Simulation summary

- CsLaMgTe₃ (space group Cmcm, #63): DFT (r2SCAN) ΔHf -1.54 eV/atom
- Cd₄SeS₃ (space group I4/mmm, #139): DFT (r2SCAN) ΔHf -0.70 eV/atom
- 1T-vanadium(IV) sulfide: DFT (r2SCAN) ΔHf -1.02 eV/atom
- CsBiO₃ (space group C2/m, #12), without spin polarization: r²SCAN+rVV10 ΔHf -1.18 eV/atom
- V6Ni16Si7 (space group Fm-3m): DFT (r2SCAN) ΔHf -0.50 eV/atom
- La22YThOTe46 (space group P1): DFT (r2SCAN) ΔHf -1.64 eV/atom
- Zr₆IrGa₂ (space group P-62m, #189): DFT (r2SCAN) ΔHf -0.58 eV/atom
- InGaSeS (space group R3m, #160): r²SCAN+rVV10 ΔHf -0.67 eV/atom